Calculated properties

[MEAM (force field)] cubic calcium (space group No. 229): structural energy difference ΔE relative to the fcc phase = 26.20 meV/atom
[WC] cubic lead (space group No. 229) (remark: doubtful: it includes the strain energy of another functional's geometry): structural energy difference ΔE relative to the fcc phase = 46.37 meV/atom